formula & symmetry & system & method & surface energy σ [J/m2] \\
\hline
TiGeSi & #43 & (100) surface, 6.1 Å thick film & DFT (PBEsol) & 2.1 \\
Heusler Ru2TiSn & - & (110) surface, 6.6 Å thick film & DFT (PBEsol) & 2.3 \\